First-principles data

1. Ir [Fm-3m], Mn-Mn pair (Mn on Ir's site), 108-site supercell, 2.73 Å apart, on lattice sites 2.72 Å apart, sharing 4 host neighbours, antiparallel moments: r2SCAN meta-GGA (remark: not checked against measurements) energy of the parallel-moment state relative to this magnetic state 0.084 eV